Pd diffusion along the Σ7 (21-30)[0001] symmetric tilt grain boundary in hcp Ru
functional: r2SCAN
remark: this method missed its lab check
energy of the segregated solute minus that at its most stable site in bulk Ru: -0.82 eV